We ran LAK on tetragonal LaAu₂Zn₂B (P4/mmm, No. 123) and found that its volume is 19.0 Å³ per atom.

We ran HSE12 on rhombohedral ordered MgSe₀.₅Te₀.₅ (R3m, No. 160) (-2.4% (0001) biaxial strain) and found that its volume is 28.7 Å³ per atom.